Simulation summary

PBEsol gives tetragonal La₂Au₂Ga [P4/mbm] an elastic constant C33 of 109.1 GPa, an elastic constant C44 of 33.11 GPa, a Poisson's ratio (Hill average) of 0.363, a longitudinal speed of sound in a polycrystal of 3.271 km/s, a transverse speed of sound in a polycrystal of 1.516 km/s and an elastic Debye temperature of 174.4 K.
r2SCAN+rVV10 gives the neutral point defect Mgᵢ in cubic Ti₆Rh₇Al₁₆ [Fm3̄m] (supercell size: 29 atoms, reference: pure elements) a formation energy of 0.0 eV.
HSE06 gives the neutral point defect Siᵢ in rhombohedral GeSi₁₃ [R3] (28-atom simulation cell) a calculated gap between filled and empty levels of 0.043 eV.
PBEsol gives a neutral Ti vacancy in TiPd9Al2 [P4/mmm] (48-atom cell) a density of states within about 0.4 eV of the Fermi level of 0.719 states/eV per atom.
PBEsol gives the point defect Hf(Sc) (site 1 of 2) in orthorhombic Sc₂TiO₅ [Cmc2₁] (sublattice concentration 1/12) (remark: doubtful) a substitution energy of 0.8 eV.
HSE06 predicts that the neutral point defect v(S) in orthorhombic Cd₃S₂Se [Immm] (supercell size: 30 atoms, reference: pure elements) (remark: doubtful: it includes the strain energy of another functional's geometry) has a formation energy of 2.5 eV.
HSE06 gives the neutral point defect Sn(Ti) in a sheet of ZrTiSnS₆ (36-atom simulation cell) an electron affinity of 5.5 eV.
SevenNet-0 (machine-learned potential) gives the point defect Cl(Se) in rhombohedral CaYSe₂ [R3̄m] (sublattice concentration 1/14) a substitution energy of 1.0 eV.